Calculated properties

Formula & Space group & Case & Method & Result \\
\hline
LiCu$_2$PS$_4$ & Pmn2$_1$ & - & hybrid DFT (HSE06) & calculated least direct gap 2.85 eV \\
Sc$_3$CoC$_4$H & Immm & - & DFT-PBE & magnetic moment 0.00 μB per atom \\
Na4CoO4 & P-421c & - & DFT (r2SCAN) & formation energy -1.48 eV per atom \\
TaW$_2$B$_3$ & Cmcm & without spin polarization & DFT-PBE & shear modulus 196 GPa; Young's modulus 488 GPa \\
Li$_5$OCl$_3$ & P6$_3$/mcm & - & DFT (r2SCAN) & density 2.05 g/cm³; energy above competing phases 156 meV/atom; cohesive energy 3.51 eV/atom \\
NaNiCrCl6 & P-31c & - & DFT-PBE & volume 20.7 Å³ per atom \\
cubic antiperovskite Ca$_3$PN & - & - & hybrid DFT (HSE06) & calculated least direct gap 1.63 eV \\
SrLaDyMgS$_5$ & Cmc2$_1$ & - & DFT-PBE & formation energy -1.99 eV per atom \\